DFT results

r2SCAN gives SrRhIrP2 in P3221 a calculated minimum direct band gap of 0.40 eV and a calculated electronic band gap E$_{g}$ with SOC included of 0.32 eV.
HSE06 gives NpOF$_{4}$ in I4/m a calculated minimum direct band gap of 3.91 eV.
r2SCAN predicts that lutetium scandium nitride (LuScN$_{2}$) in R$\bar{3}$m has a calculated minimum direct band gap of 1.01 eV.
r²SCAN+rVV10 predicts that SrN$_{2}$Br$_{2}$ in C2/m has a calculated minimum direct band gap of 5.55 eV.
HSE06 predicts that monoclinic Ba2GaSnP (barium gallium tin phosphide) in #11 has a calculated minimum direct band gap of 0.59 eV, a calculated electronic band gap E$_{g}$ with SOC included of 0.23 eV and a calculated E$_{g}$^dir (with SOC) of 0.60 eV.
r2SCAN gives AgNpO2(SeO3) in P21/c a calculated minimum direct band gap of 1.64 eV and a calculated electronic band gap E$_{g}$ with SOC included of 1.62 eV.
HSE06 gives cesium rhenium sulfide (Cs$_{4}$Re$_{6}$S$_{13}$) in C2/c a calculated minimum direct band gap of 2.20 eV, a calculated electronic band gap E$_{g}$ with SOC included of 2.13 eV and a calculated E$_{g}$^dir (with SOC) of 2.13 eV.
r²SCAN+rVV10 predicts that C$_{8}$H$_{10}$CdCl$_{2}$N$_{4}$ in Pc has a calculated minimum direct band gap of 4.09 eV.